Compound & Case & Method & Remark & Infrared intensity (per cell, field normal to the surface) [km/mol] \\
\hline
alpha-cristobalite SiO$_{2}$ (101) surface carrying 4.9 × 10¹⁴ single silanols/cm² & band of the O-H stretch of weakly hydrogen-bonded OH bonded to Si (the higher in wavenumber of 2 such; 3 modes per cell) at the reacting site before the step O-H* + MoOCl4 → O-MoOCl3* + HCl, computational cell 1.6 nm² in area & rev-vdW-DF2 & not checked against measurements & 6.7 \\